| Compound | Method | Remark | Shortest interatomic distance to Ti at the top of the lowest hopping barrier [angstrom] | Height above the topmost atom of the clean surface at the saddle point of the lowest-barrier hop [angstrom] | Magnitude of the Hirshfeld atomic spin population N↑ − N↓ of the adatom at the easiest hop's saddle point [Bohr magnetons] |
|---|---|---|---|---|---|
| B adatom on Ti(0001) | PBEsol | the program warned about an electronic state | 2.08 | 1.13 | 0.01 |